Sr8RhCu2 (space group C2/m) was studied in r2SCAN+rVV10, where its occupation n_4d per Rh atom equals 9.2, its Rh 4d-band center vs. E_F (occupied states) equals -1.84 eV, its occupation n_3d per Cu atom equals 9.9 and its Cu 3d-band center vs. E_F (occupied states) equals -2.87 eV. PdAg₂ (space group I4/mmm) was studied in DFT (r2SCAN), where its occupation n_4d per Pd atom equals 9.5, its Pd 4d-band center vs. E_F (occupied states) equals -2.07 eV, its occupation n_4d per Ag atom equals 9.9 and its Ag 4d-band center vs. E_F (occupied states) equals -4.53 eV. Within DFT (r2SCAN), Cu₁₀GaAl₆ (space group P-31m) is found to have an occupation n_3d per Cu atom of 9.7, a Cu 3d-band center vs. E_F (occupied states) of -3.98 eV, an occupation n_4s per Ga atom of 1.0, a Ga 4s-band center vs. E_F (occupied states) of -7.33 eV, an occupation n_4p per Ga atom of 2.6 and a Ga 4p-band center vs. E_F (occupied states) of -4.33 eV. Within DFT (r2SCAN), ZrFeCoAl (space group F-43m) is found to have an occupation n_4d per Zr atom of 3.3, a Zr 4d-band center vs. E_F (occupied states) of -2.31 eV, an occupation n_3d per Fe atom of 6.9, a Fe 3d-band center vs. E_F (occupied states) of -1.63 eV, an occupation n_3d per Co atom of 7.9 and a Co 3d-band center vs. E_F (occupied states) of -1.89 eV. Within DFT (r2SCAN), Ca₈Ni₂Zn (space group Cm) is found to have an occupation n_3d per Ni atom of 9.2, a Ni 3d-band center vs. E_F (occupied states) of -1.40 eV, an occupation n_3d per Zn atom of 10 and a Zn 3d-band center vs. E_F (occupied states) of -7.15 eV. TiTe₅ (space group Cm) was studied in r2SCAN+rVV10, where its occupation n_3d per Ti atom equals 2.9, its Ti 3d-band center vs. VBM (occupied states) equals -2.16 eV, its occupation n_5s per Te atom equals 1.9, its Te 5s-band center vs. VBM (occupied states) equals -11.44 eV, its occupation n_5p per Te atom equals 4.1 and its Te 5p-band center vs. VBM (occupied states) equals -3.16 eV. Within DFT (r2SCAN), SiO₂ (space group Cmc2₁) is found to have an occupation n_3p per Si atom of 0.9, a Si 3p-band center vs. VBM (occupied states) of -4.55 eV, an occupation n_2p per O atom of 5.2 and an O 2p-band center vs. VBM (occupied states) of -2.67 eV. Within r2SCAN+rVV10, Tl₂InAlSe₄ (space group C2) is found to have an occupation n_6s per Tl atom of 1.9, a Tl 6s-band center vs. VBM (occupied states) of -4.26 eV, an occupation n_6p per Tl atom of 0.9, an occupation n_5s per In atom of 1.0, an In 5s-band center vs. VBM (occupied states) of -5.97 eV and an occupation n_5p per In atom of 1.6. AcPtGeO₆ (space group P312) was studied in DFT (r2SCAN), where its occupation n_5d per Pt atom equals 7.3, its Pt 5d-band center vs. E_F (occupied states) equals -4.31 eV, its occupation n_6d per Ac atom equals 0.9, its Ac 6d-band center vs. E_F (occupied states) equals -3.45 eV, its occupation n_5f per Ac atom equals 0.4 and its Ac 5f-band center vs. E_F (occupied states) equals -2.90 eV. U₂O₂Cl₄F (space group Cmmm) was studied in r2SCAN+U, where its occupation n_6d per U atom equals 1.5, its U 6d-band center vs. VBM (occupied states) equals -4.53 eV, its occupation n_5f per U atom equals 2.6, its U 5f-band center vs. VBM (occupied states) equals -2.00 eV, its occupation n_2p per O atom equals 4.4 and its O 2p-band center vs. VBM (occupied states) equals -4.22 eV. KYCu₂Sb₂ (space group P-3m1) was studied in r2SCAN+rVV10, where its occupation n_5s per Sb atom equals 1.6, its Sb 5s-band center vs. E_F (occupied states) equals -9.79 eV, its occupation n_5p per Sb atom equals 4.2 and its Sb 5p-band center vs. E_F (occupied states) equals -2.83 eV. Within r2SCAN+U, Tl₂NpW₃O₁₂ (space group R-3m) is found to have an occupation n_6s per Tl atom of 1.9, a Tl 6s-band center vs. VBM (occupied states) of -3.78 eV, an occupation n_6p per Tl atom of 0.4, a Tl 6p-band center vs. VBM (occupied states) of -3.24 eV, an occupation n_6d per Np atom of 1.4 and a Np 6d-band center vs. VBM (occupied states) of -3.95 eV. Within DFT (r2SCAN), Ti₆Ta₂Mo (space group P-3) is found to have an occupation n_3d per Ti atom of 2.9, a Ti 3d-band center vs. E_F (occupied states) of -1.50 eV, an occupation n_5d per Ta atom of 4.3, a Ta 5d-band center vs. E_F (occupied states) of -1.82 eV, an occupation n_4d per Mo atom of 5.5 and a Mo 4d-band center vs. E_F (occupied states) of -1.93 eV. SrCaCuGe2Si (space group Fmmm) was studied in DFT (r2SCAN), where its occupation n_3d per Cu atom equals 9.8, its Cu 3d-band center vs. E_F (occupied states) equals -3.39 eV, its occupation n_4s per Ge atom equals 1.5, its Ge 4s-band center vs. E_F (occupied states) equals -8.96 eV, its occupation n_4p per Ge atom equals 3.5 and its Ge 4p-band center vs. E_F (occupied states) equals -2.89 eV. Within r2SCAN+rVV10, C36H30Ge2O2 (space group P-1) is found to have an occupation n_2p per C atom of 2.9, a C 2p-band center vs. VBM (occupied states) of -4.35 eV, an occupation n_2p per O atom of 4.4 and an O 2p-band center vs. VBM (occupied states) of -3.28 eV. Within DFT (r2SCAN), BaMnS3 (space group C2/c) is found to have an occupation n_5p per Ba atom of 6.0, a Ba 5p-band center vs. VBM (occupied states) of -12.70 eV, an occupation n_3d per Mn atom of 5.3, a Mn 3d-band center vs. VBM (occupied states) of -3.45 eV, an occupation n_3p per S atom of 4.9 and a S 3p-band center vs. VBM (occupied states) of -2.59 eV. Ca₂Pd₂Zn₃ (space group C2/m) was studied in DFT (r2SCAN), where its occupation n_4d per Pd atom equals 9.7, its Pd 4d-band center vs. E_F (occupied states) equals -3.23 eV, its occupation n_3d per Zn atom equals 10 and its Zn 3d-band center vs. E_F (occupied states) equals -7.33 eV. RhPtAl₂ (space group P4/mmm) was studied in DFT (r2SCAN), where its occupation n_5d per Pt atom equals 9.1, its Pt 5d-band center vs. E_F (occupied states) equals -4.59 eV, its occupation n_4d per Rh atom equals 8.5, its Rh 4d-band center vs. E_F (occupied states) equals -3.45 eV, its occupation n_3p per Al atom equals 2.1 and its Al 3p-band center vs. E_F (occupied states) equals -5.12 eV. Within r2SCAN+rVV10, RbK₂Te₃ (space group Cmcm) is found to have an occupation n_5p per Te atom of 4.8 and a Te 5p-band center vs. E_F (occupied states) of -1.69 eV. CsAgMnCl4 (space group P21/m) was studied in r2SCAN+U+rVV10, where its occupation n_5p per Cs atom equals 6.0, its Cs 5p-band center vs. VBM (occupied states) equals -7.06 eV, its occupation n_4d per Ag atom equals 9.9, its Ag 4d-band center vs. VBM (occupied states) equals -1.69 eV, its occupation n_3d per Mn atom equals 5.2 and its Mn 3d-band center vs. VBM (occupied states) equals -2.92 eV. Within r2SCAN+U, Sr2FeO3F (space group P4/nmm) is found to have an occupation n_3d per Fe atom of 5.7, a Fe 3d-band center vs. VBM (occupied states) of -5.30 eV, an occupation n_2p per O atom of 5.3, an O 2p-band center vs. VBM (occupied states) of -2.30 eV, an occupation n_2p per F atom of 5.8 and a F 2p-band center vs. VBM (occupied states) of -4.45 eV. Rb4Ce3US8 (space group R-3m) was studied in r2SCAN+rVV10, where its occupation n_5f per U atom equals 3.2, its U 5f-band center vs. VBM (occupied states) equals -0.18 eV, its occupation n_3p per S atom equals 4.8 and its S 3p-band center vs. VBM (occupied states) equals -3.51 eV. Within DFT (r2SCAN), ScTiAg (space group Cmcm) is found to have an occupation n_3d per Sc atom of 1.9, a Sc 3d-band center vs. E_F (occupied states) of -1.44 eV, an occupation n_3d per Ti atom of 2.9, a Ti 3d-band center vs. E_F (occupied states) of -0.98 eV, an occupation n_4d per Ag atom of 9.7 and an Ag 4d-band center vs. E_F (occupied states) of -5.38 eV. Within DFT (r2SCAN), SrCu₄BiP₂ (space group P4/mmm) is found to have an occupation n_3p per P atom of 4.4 and a P 3p-band center vs. E_F (occupied states) of -3.45 eV.